First-principles data

When an N atom (in N2, which has no bond to the surface; bonded to N; accepting an H bond from O; one of 2 alike) of reacted N2O (split into N2 (with no bond to the surface) and OH (with H from the slab, on Si)) on (0001)-oriented 4H-SiC with all top-layer Si atoms capped 1:1 by H (adsorbed at a surface density of 1.02 × 10¹⁴ per cm²) is calculated with r²SCAN ΔSCF on r²SCAN+rVV10 geometries (remark: not checked against measurements; other products may be lower), the initial-state component of the N 1s binding-energy shift with respect to N bonded to one other N in the free N2O molecule is 0.86 eV. We ran r²SCAN on r²SCAN+rVV10 geometries on a surface Al atom (bonded to 5 O, and to F of the adsorbate; 0.9 Å below the adsorbate-free surface's top heavy atom) beside reacted PF5 (split into F4HOP (with OH from the slab, with no bond to the surface) and F (on Al)) on hydroxylated α-Al2O3(0001), with 15.3 bridging OH per nm² (coverage 0.73 per nm²) (remark: other products may be lower) and found that its Bader charge on Al in the ground state is 2.51 e and its final-state Bader charge of Al, including the core-hole charge is 3.02 e. When the gas-phase ion-pair formation e⁻ + GeH3(NEtMe) → GeH3⁻ + NEtMe⁺ (rearranged) + e⁻ is calculated with r²SCAN-D4//ωB97X-D3(BJ) (remark: not checked against measurements), the thermodynamic threshold energy at 0 K is 6.47 eV. When a rutile cell of 16 TiO2 formula units in which 1 Al and 1 Sb occupy Ti sites (lowest arrangement found, stress-free, space group Fmm2, the ideal rutile cell's axes a ≤ b) is calculated with GGA-PBEsol (remark: the same calculation in PBEsol on the r2SCAN+rVV10 structure missed its lab check), the optical dielectric constant along the a axis is 6.74, the clamped-ion permittivity along the b axis is 6.74 and the ε∞ (E ∥ c) is 8.12. We ran r²SCAN+rVV10 on a shorted thin-film capacitor of wurtzite-structured Al0.67Sc0.33N(0001) with Ti-terminated TiN(111) as top and bottom electrodes (8 cation planes thick, ordered alloy with zigzag chains of the rarer cation, rock-salt TiN strained to fit the film, single domain, with 1/3 N added for each outermost cation at its top interface, polarized away from the top interface) (remark: not checked against measurements; the electrode is strained by up to 5.6%; an interface reacted; carriers spilled into the film in r2SCAN+rVV10, so barriers and fields reflect a pinned band edge, not the interface) and found that its internal electric field along the film normal (positive along the polarization) is 12.4 MV/cm. We ran HSE06 ΔSCF on r²SCAN+rVV10 geometries on a C atom (in C4H12NO3Si; bonded to 3 H and Si) of the adsorbed product of the step O-SiMe2(NMe2)* + O3 → O-SiMe(NMe2)(CH2-OOOH)* (earlier: SiMe2(NMe2)2 binds at O-H and loses NMe2 as HNMe2) on α-cristobalite SiO2(101) with 4.9 single silanols per nm² (coverage 0.61 per nm²) (remark: not checked against measurements; the product may have lower forms) and found that its carbon 1s core-level shift (CLS) vs. the C atom with 3 H and one Si as nearest neighbours in the free SiMe2(NMe2)2 molecule is 0.57 eV. When HfF4 adsorbed on amorphous Si2N2O with 1.7 NH2, 3.4 OH and 3.4 NH per nm² (coverage 0.85 per nm², intact) is calculated with ωB97M-V//r²SCAN+rVV10 (remark: not checked against measurements; one small patch, and a learned potential made the glass; the surface is metastable, as it has a lower form), the adsorption energy (negative if bound) is -1.92 eV. We ran optB88-vdW//rev-vdW-DF2 on the decomposition ScBr* ⟶ Sc* + Br* over Al/Sc-terminated Al3Sc(111) (remark: this method puts whole depositions too far uphill) and found that its reaction energy for separately adsorbed reactants and products is 0.96 eV. When an antiparallel bilayer of SnS2 with its upper layer shifted 1/6 of the cell's long diagonal from AbC CbA stacking (at -4% biaxial strain, sites lettered from the bottom, anions in capitals, AbC AcB is at 1/3) is calculated with r²SCAN+rVV10 (remark: not checked against measurements), the E − E(AbC AcB) is 39.06 meV per unit cell, the d_int (distance between the layers' facing atomic planes) is 3.481 Å and the potential step (top vacuum minus bottom vacuum) is -0.3 mV. When a Si dangling bond (backed by two O and one Si) near the interface of SiO2 on Si(110) (1.4 Å into the amorphous SiO2 from interface 1, total charge 0, reaction: Si• + HCl → Si-Cl + H) is calculated with LC-ωPBE + transition-state theory with a kT/h prefactor (remark: one path at one site in one model; not checked against measurements), the order of magnitude, log10(k/s⁻¹), of the forward rate with zero-point vibrational energy correction at 125 °C is 3.3, the order of magnitude, log10(k/s⁻¹), of the forward rate with zero-point vibrational energy correction at 400 °C is 7.5, the log10 of the backward rate constant in s⁻¹, including ZPE correction, at 125 °C is -1.1 and the log10 of the backward rate constant in s⁻¹, including ZPE correction, at 400 °C is 4.9. When NiSbSe (space group #198) (r2SCAN lattice parameters and atomic positions) is calculated with HSE06 + Boltzmann transport with a constant relaxation time (remark: the same calculation in r2SCAN missed its lab check on Hall coefficients for a constant mean free path; the mean Hall coefficient's sign depends on the scattering that is assumed), the ordinary RH at 295 K (low-field limit, negative if electron-like) is -5.96 ×10⁻¹⁰ m³/C. When SnO2 (P42/mnm) doped on the O site at an atomic ratio H/(H + O) = 1.04% (5.7×10²⁰ cm⁻³) (without spin-orbit coupling, periodic arrangement of neutral dopant atoms, undoped bulk r2SCAN cell dimensions) is calculated with r²SCAN (remark: not checked against measurements), the electron Fermi energy (EF − Ec) with the donors replaced by host atoms and their electrons compensated by jellium is 0.900 eV.